An In atom (bonded to 5 O; 3.76 Å from the defect) at an O vacancy holding one H (charge -1; as H on metal; the missing O was bonded to 3 In and 1 Ga; nearest metals In at 2.0 Å, Ga at 2.1 Å, In at 2.5 Å, In at 3.3 Å and In at 3.6 Å) in indium gallium oxide (amorphous, 3 In per 1 Ga) was studied in r²SCAN (remark: not checked against measurements; a learned potential made the glass; it may ionize in a larger cell; metals trap two of the electrons, and in HSE06 such forms are almost never as stable as charge +1; includes a lasting rearrangement of the glass; without the cell's charged background, about 0.2 eV higher per unit of positive charge; with the core hole its sign may differ), where its In 1s XPS binding energy shift (initial-state approximation) referenced to the mean of all In sites in the defect-free film equals -0.15 eV and its In 1s binding energy shift in the initial-state approximation, relative to the same atom without the defect equals 0.07 eV.
Within rev-vdW-DF2, antiparallel bilayer HfSe₂ sliding from AbC AcB to AbC BaC stacking (sites lettered from the bottom, anions in capitals) (remark: not checked against measurements) is found to have an a (fixed at the monolayer value) of 3.734 Å, a change in the potential step ΔV = V(vacuum above) − V(vacuum below) of -161.0 mV, a switchable 2D sheet polarization (half the size of the change in dipole per area normal to the plane) of 0.713 pC/m, a C11 component of the monolayer's 2D stiffness tensor of 72.4 N/m and a C12 component of the monolayer's 2D stiffness tensor of 13.2 N/m.
Within PBEsol on r²SCAN+rVV10 geometries, an MFM capacitor at 0 V (ferroelectric: tetragonal P4mm PbTiO₃ (001), both electrodes: Pd (001)) (16 cation planes thick, ending in TiO2 below and PbO above, fcc Pd strained to fit the film, abrupt single-domain model, polarized toward the top interface) (remark: the same calculation in HSE06 missed its lab check) is found to have a conduction-band offset from the electrode Fermi level (P away from the interface) of 0.95 eV, an EC − EF at the interface that the polarisation points towards of 0.52 eV, an EF − EV at the interface that the polarisation points away from of 0.73 eV and a p-type SBH (polarization into the interface) of 1.16 eV.
Within HSE06-D3(BJ)//r²SCAN+rVV10, the reaction HfBr3* + Cl* → Hf vacancy + HfClBr3(g) at a top Hf atom (originally bonded to 4 O and 3 Cl) on chlorine-terminated m-HfO₂(1̄11) with a Cl surface density of 9.2 nm⁻² (1.31 nm² cell) (remark: not checked against measurements; includes the strain of a crowded layer; may include a rearrangement of the surface) is found to have an etch product desorption energy of 1.87 eV.
Within ωB97M-V/SMD//B3LYP-D4 with no outer waters, [Fe(C₄H₅O₆)(H₂O)₄]2+ in water (octahedral, sextet, ligand bound by 1 alcohol OH and 1 carboxyl O, protonated at alcohol O, carboxyl O and coordinated alcohol O; ligand, in any protonation state: L-tartrate) is found to have a Wiberg index of the iron–carboxyl oxygen bond of 0.45, a Wiberg bond order from Fe to the ligand's alcohol OH of 0.20, a minimum iron–water Wiberg bond index of 0.23 and a maximum Fe–OH₂ Wiberg bond index of 0.26.
the (111) facet of Al₃Sc, Al/Sc-terminated, with adsorbed NO (1.16 nm² cell) was studied in optB88-vdW//rev-vdW-DF2 (remark: not checked against measurements), where its average binding energy per adsorbate at 0.9 per nm², with negative meaning bound equals -3.31 eV and its average binding energy per adsorbate at 3.4 per nm², with negative meaning bound equals -3.35 eV.
Mo_4 cluster on the clean RuAl(110) surface (lowest flat-lying form) was studied in GGA-PBEsol, where its smallest Mo-Mo separation within the cluster equals 2.40 Å, its d_min(Ru_surf) equals 2.44 Å, its Bader net charge on the supported cluster (positive = electron-deficient) equals 0.20 e, its cluster-projected net spin moment, Hirshfeld scheme equals 1.2 μB and its E_adh (vs. isolated cluster at its as-adsorbed geometry, positive if bound) equals 12.63 eV.
OH⁻-mediated Si–N bond scission in the SiCN model cluster Si(NH₂)₃-NHSi(CH₃)₃ in water (3 further explicit waters, etchant at 1 mol/L, associative path) was studied in ωB97M-V/SMD//B3LYP-D4 (remark: this method missed its lab check), where its Eel(reactant complex) − Eel(separated reactants) equals -43.4 kJ/mol, its relative electronic energy of TS1 (Si–O bond forming, separated reactants = 0) equals -6.1 kJ/mol, its relative electronic energy of the first intermediate (adduct, separated reactants = 0) equals -35.7 kJ/mol, its ΔE(TS2, H transfer) relative to separated reactants equals -11.9 kJ/mol, its relative electronic energy of the second intermediate (adduct, separated reactants set to zero) equals -30.0 kJ/mol and its electronic energy of the third saddle point (Si-N breaking) relative to the separated-reactant limit equals -27.8 kJ/mol.
the gas-phase reaction B(SiH3)Cl2 → B(SiH3)Cl + Cl was studied in PBE0-D3(BJ) (remark: not checked against measurements), where its bond dissociation enthalpy at 298 K equals 487.4 kJ/mol and its molar reaction entropy Δ_rS_m at 298 K and 1 bar equals 128 J/(mol K).
the reaction C2* → 2 C* on Al-terminated Al3Ta(110) was studied in r²SCAN+rVV10//rev-vdW-DF2 (remark: the same calculation in rev-vdW-DF2 missed its lab check; a much lower path may exist), where its activation energy from the adsorbed reactant equals 2.44 eV.
An O atom (bonded to 2 In and 2 Zn; 2.57 Å from the defect) at an O vacancy holding one H (charge +1; as H on metal; the missing O was bonded to 2 In and 2 Zn; nearest metals Zn at 1.8 Å, Zn at 1.9 Å, In at 2.0 Å, In at 2.6 Å and In at 3.7 Å) in amorphous In-Ga-Zn oxide (In:Ga:Zn = 4:2:3) was studied in r²SCAN (remark: such values missed their lab check; a learned potential made the glass), where its ¹⁷O C_Q equals 2.05 MHz and its electric-field-gradient (EFG) asymmetry η equals 0.79.
Within r²SCAN-D4/SMD//B3LYP-D4, the aqueous cleavage of the Si-Ge bond of SiH(OH)2-GeH3 (a cluster model of SiGe) by water (3 further explicit waters, in pure water, associative path) (remark: this method missed its lab check; in ωB97M-V/SMD it lies below a neighboring minimum, so is no barrier from that side) is found to have a Gibbs free energy of the first transition state (Si-O bond formation) relative to the separated reactants at 25 °C of 50.5 kJ/mol, a ΔG‡ for H transfer via TS3 measured from the separated reactants at 25 °C of 49.4 kJ/mol and a ΔG‡ of TS4 (H transfer) measured from the separated reactants at 25 °C of 28.6 kJ/mol.
Within HSE06 on r²SCAN geometries, a Ga atom (bonded to 4 O at 1.83 to 1.92 Å) (the higher in coupling of 2 such) in gallium zinc oxide (amorphous, 2 Ga per 1 Zn) (defect-free, quenched sample 1) (remark: such values missed their lab check; a learned potential made the glass; the sign means little, as η is near 1) is found to have a ⁷¹Ga quadrupole coupling C_Q (eQV_zz/h) of 16.4 MHz.
Within GGA-PBEsol, rutile-phase TiO₂ containing 2 V in place of Ti and 2 N in place of O per 8 formula units (lowest arrangement found, stress-free, space group P1, the ideal rutile cell's axes a ≤ b) (remark: not checked against measurements; undoped rutile TiO2 comes out much too soft; includes local shifts around the defects) is found to have an average a-axis polar displacement of titanium atoms of 0.003 Å, an average polar displacement of Ti along b of 0.014 Å and a mean Ti polar displacement along the c axis of 0.158 Å.
Within r²SCAN, Cl substituting for Ni at the Σ3 (112)[1-10] symmetric tilt grain boundary in CsCl-type NiAl (1.24 solute atoms per nm²) (remark: not checked against measurements) is found to have a most-stable-site segregation energy, bulk NiAl same-site reference, negative when bound of -0.62 eV.
near-interface regular oxygen atom, a-SiO₂ on a-InGaZnO₄, model no. 2 (6.6 Å into the amorphous InGaZnO4 from interface 1, total charge +1, reaction: O-H → H on another O, sought towards the channel's middle) was studied in HISS (remark: one path at one site in one model; not checked against measurements), where its activation energy of the forward reaction equals 0.30 eV, its reverse energy barrier equals 2.30 eV and its energy of reaction (final minus initial state) equals -1.99 eV.
Within LDA + Kubo-Greenwood on PBEsol geometries, randomly placed interstitial N atoms in copper dialuminide [I4/mcm] (11.9 per 100 lattice sites, atoms at rest, averaged over directions) (remark: not checked against measurements; a cell changed shape, which a film might not allow) is found to have a residual resistivity ρ0 of 80.0 μΩ cm and a ratio of residual resistivity ρ0 to defect content of 6.7 μΩ cm per % of sites.
the reaction cyclo[C(CHCH)CHCHCHCHCH]* → cyclo[C(CHCH)CCHCHCHCH]* + H* on Mo(321) was studied in rev-vdW-DF2, where its C-H bond length in the transition state (breaking bond) equals 1.62 Å, its ν_imag of the transition state (magnitude, slab frozen) equals 912 1/cm, its Bader charge on the adsorbate in the transition state (net) equals -2.30 e and its ZPE correction to the forward barrier equals -0.19 eV.
Mn at the Σ13 (320)[001] symmetric tilt grain boundary in fcc Cu (one solute atom per 0.69 nm²) was studied in RPBE (remark: the same calculation in r2SCAN missed its lab check), where its ΔE_seg for the most stable segregation site, bulk Cu substitutional reference (negative = attractive) equals -0.28 eV.
An O atom (bonded to 3 In and 1 Zn; 3.23 Å from the defect) at an O vacancy (charge 0; the missing O was bonded to 1 In and 3 Zn; nearest metals Zn at 1.5 Å, Zn at 1.6 Å, In at 2.0 Å, Zn at 3.1 Å and Ga at 3.6 Å) in non-crystalline In–Ga–Zn oxide with [In]:[Ga]:[Zn] = 2:1:2 was studied in r²SCAN (remark: not checked against measurements; a learned potential made the glass; with the core hole its sign may differ), where its O 1s XPS binding energy shift (initial-state approximation) referenced to the mean of all O sites in the defect-free film equals -0.12 eV and its O 1s binding energy shift in the initial-state approximation, relative to the same atom without the defect equals 0.02 eV.
Within PBE0-D3(BJ)//ωB97X-D3(BJ), the gas-phase dissociative ionization e⁻ + SiH2(SMe2) → SiH2⁺ + Me2S + 2 e⁻ (remark: not checked against measurements) is found to have a thermochemical threshold at 0 K of 10.25 eV.
the first Si-N hydrolysis intermediate (silicon nitride cluster model Si(NH₂)₂F-NHSiH₃, H₃PO₄-assisted, aqueous) (3 further explicit waters, etchant at 1 mol/L, associative path; at this point: adduct) was studied in B3LYP-D4/C-PCM, where its Si-N bond distance (bond to the leaving group) equals 1.735 Å, its length of the new Si-O bond equals 1.788 Å and its entering group–reaction centre–leaving group bond angle equals 93 degrees.
Sc₃P [Pnma] (r2SCAN structure, axes c < a < b) was studied in PBEsol + Boltzmann transport with a constant relaxation time (remark: the same calculation in r2SCAN missed its lab check on Hall coefficients for a constant mean free path; the mean Hall coefficient's sign depends on the scattering that is assumed), where its weak-field ordinary Hall coefficient at 295 K with the magnetic field along the a axis equals 6.06 ×10⁻¹⁰ m³/C, its 295 K ordinary Hall coeff. (low field, B along b, − for electrons, + for holes) equals -5.47 ×10⁻¹⁰ m³/C, its weak-field ordinary Hall constant at 295 K for a c-axis field (positive if hole-like) equals 23.4 ×10⁻¹⁰ m³/C and its orientationally averaged weak-field ordinary Hall coefficient at 295 K equals 8.01 ×10⁻¹⁰ m³/C.
the aqueous Ge(GeH₃)₂(OH)–H + F⁻ reaction (Ge–H scission, cluster model of germanium) (3 further explicit waters, etchant at 1 mol/L, direct path with no adduct) was studied in PBE0-D3(BJ)/SMD//B3LYP-D4 (remark: this method missed its lab check), where its ΔG(separated reactants → reactant complex) at 25 °C equals 23.4 kJ/mol, its G_rel of the intermediate after bond scission and attachment of a new group to the center (25 °C, reference: separated reactants) equals 137.7 kJ/mol, its relative Gibbs energy of TS2 (hydrogen transfer, 25 °C, separated reactants as zero) equals 135.5 kJ/mol and its ΔGPC relative to isolated reactants (T = 25 °C) equals 42.4 kJ/mol.